Computed values

| Formula | Space group | Functional | Result |
|---|---|---|---|
| monoclinic Cs₂OsH₇ | C2/c, no. 15 | r²SCAN | net magnetic moment μ 0.00 μ_B/atom |
| rhombohedral Ta₂Al₄C₅ | R3̄m, no. 166 | r²SCAN | Drude plasma frequency 2.94 eV; √⟨v_F²⟩ 5.39 ×10⁵ m/s; ρλ 32.9 ×10⁻¹⁶ Ω m²; minimum plasma frequency 1.00 eV; largest principal plasma frequency 3.54 eV; ρλ along the most favorable axis 23.2 ×10⁻¹⁶ Ω m² |
| orthorhombic Ca₇Rh₂₀B₁₄ | Fmmm, no. 69 | r²SCAN | shear modulus 104 GPa; Young modulus 265 GPa; lateral contraction ratio ν 0.27; mass per unit volume 7.66 g/cc; hydrostatic bulk modulus 195 GPa; elastic anisotropy index Aᵁ 0.10 |
| monoclinic Ti₅S₈ | C2/m, no. 12 | r²SCAN | Pugh's ductility index (B/G) 1.40; P-wave velocity V_P 6.41 km/s; transverse elastic wave velocity v_t 3.88 km/s; mean sound velocity v_m 4.29 km/s; Debye characteristic temperature 486 K; minimal lattice thermal conductivity (k_min) 1.1 W/(m K) |
| rhombohedral ScZrPd₂Sn₂ | R3m, no. 160 | r²SCAN | heat of formation -0.86 eV/atom |
| rhombohedral Hf₂BiAs | R3m, no. 160 | r²SCAN | Drude plasma frequency 1.15 eV; √⟨v_F²⟩ 4.06 ×10⁵ m/s; ρλ 161 ×10⁻¹⁶ Ω m²; minimum plasma frequency 0.80 eV; largest principal plasma frequency 1.29 eV; ρλ along the most favorable axis 132 ×10⁻¹⁶ Ω m² |
| tetragonal Ni₄IrCu₄ | I4/mmm, no. 139 | r²SCAN | size of the spin moment per nickel atom with spin-orbit interaction included 0.49 μB; size of the spin moment per iridium atom with spin-orbit interaction included 0.48 μB; total spin magnetization with SOC 2.44 μB per formula unit |
| tetragonal ZrCrP | P4/nmm, no. 129 | r²SCAN | average Zr Bader charge 1.37 e; average Cr Bader charge 0.49 e; average P Bader charge -1.86 e |
| tetragonal Y₂Hf₂O₅Se₂ | I4/mmm, no. 139 | r²SCAN | principal component of the electric field gradient at the yttrium site 3.06 ×10²¹ V/m²; (V_xx − V_yy)/V_zz at the Y site 0.00; principal component of the electric field gradient at the hafnium site 13.1 ×10²¹ V/m²; (V_xx − V_yy)/V_zz at the Hf site 0.00; magnitude of C_Q(Hf) 1064 MHz; highest ν_NQR(Hf) 228 MHz |
| BaAg2BiAs | P4/nmm | r²SCAN+rVV10 | average Bader volume of Ba 27.3 Å3; average Bader volume of Ag 22.0 Å3; average Bader volume of Bi 31.6 Å3; average Bader volume of As 26.0 Å3 |
| SrCuAs | P-6m2 | r²SCAN | shear modulus 42.9 GPa; Young modulus 105 GPa; lateral contraction ratio ν 0.23; mass per unit volume 5.58 g/cc; hydrostatic bulk modulus 62.9 GPa; elastic anisotropy index Aᵁ 0.34 |
| NiRhAs6 | C2/m | r²SCAN | elastic constant C44 64.2 GPa; elastic constant C55 75.7 GPa; elastic constant C66 59.3 GPa; elastic constant C15 -8.1 GPa; elastic constant C25 1.2 GPa; elastic constant C35 6.6 GPa |